First-principles data

## Ca2Pd5Zn5 (Pmmm, orthorhombic)
r²SCAN results
energy of formation: -0.62 eV/atom

## FrW3Cl9 (P-3)
r2SCAN+U+rVV10 results
energy of formation: -1.13 eV/atom